Calculated properties

When NbOClBr monolayer, NbOI₂ structure type, alternately Cl- and Br-bridged, dimerized across Cl (optimized from a polar starting geometry) is calculated with r2SCAN+rVV10 (remark: not checked against measurements), the lattice vector length along the metal-oxygen chain axis is 3.867 Å, the lattice constant along the halogen-bridged axis is 6.873 Å, the separation of the two outermost atomic planes is 3.91 Å, the metal–metal dimerization (long minus short M–M distance across the halogen bridges) is 1.015 Å, the in-plane dipole moment per unit area (2D polarization) is 136 pC/m and the effective charge per metal atom averaged over the polar displacement is 9.8 e.